Calculated properties

Task: estimate the rev-vdW-DF2 result for the band of the Ge-Si stretch of SiH3 bonded to Ge (mixed with the motion of the slab's own bonds; one mode per cell) at the reacting site after the step SiH4(g) → SiH3* + H* (at neighbouring atoms of two dimers in one row (bare Ge and bare Ge)) on clean Si(001)-2×1 (2.4 nm² cell) (remark: the product may have lower forms).
Answer: d_avg of the bonds involved in the stretching mode 2.387 Å

Q: What does rev-vdW-DF2 give for the band of the Si-O stretch of O bonded to Hf and Si (mixed with the Hf-O stretch of O bonded to Hf and Si; one mode per cell) at the reacting site after the step O-H* + HfCl4 → O-HfCl3* + HCl on dehydrated a-SiO2 with 1.4 free OH groups per nm² and strained, exposed Si atoms (slab model with a cell area of 1.5 nm²) (remark: one small patch, and a learned potential made the glass; the product may have lower forms)?
A: The d_avg of the bonds involved in the stretching mode is 1.639 Å.